Simulation summary

WC run on TiZrHf₆N₂ (Fm-3m) (remark: doubtful: it includes the strain energy of another functional's geometry) finished: ΔE_mix vs. Pm-3m Hf₃ZrN and Pm-3m Hf₃TiN = 7.816 meV/atom